Al₂OSc₆ [Fm-3m, no. 225] by r²SCAN => bulk modulus 84 GPa
cubic Ag (111) on orthorhombic AlGaN₂ (010) [wurtzite (10-10)] by r2SCAN+rVV10 with HSE06 band edges (remark: this method failed a lab check: a barrier's change between two metals on one substrate) => electron barrier 2.18 eV, hole barrier 2.20 eV
P42/mnm SnO2(100) on Pmc21 ScAlN2(010) [wurtzite (10-10)] by r2SCAN+rVV10 with HSE06 band edges => valence offset (film less substrate) -1.47 eV, conduction offset (film less substrate) -2.83 eV
P3221 SiO2(01-11) on Aea2 Si2CN4(100) by r2SCAN+rVV10 => work of separation 2.53 J/m², shortest distance across 1.61 Å, interface dipole -0.477 eV
cubic SrF₂ (110) on top of monoclinic Nb₂O₅ (001) by r2SCAN+rVV10 => work of separation 0.470 J/m², shortest distance across 1.99 Å, interface dipole -1.17 eV
Fm-3m SrF2(111) on Pnma BaCO3(100) by r2SCAN+rVV10 with HSE06 band edges => valence offset (film less substrate) -2.40 eV, conduction offset (film less substrate) 0.409 eV
ZrSeS/GaS vdW heterojunction by r2SCAN+rVV10 => binding energy 13.0 meV/Å², spacing 3.41 Å, interface dipole 0.0663 eV
orthorhombic SrNbO₃ (010) on cubic SrTiO₃ (100) by r2SCAN+rVV10 with HSE06 band edges (remark: this method failed a lab check: a barrier's change between two metals on one substrate) => electron barrier 0.191 eV, hole barrier 3.14 eV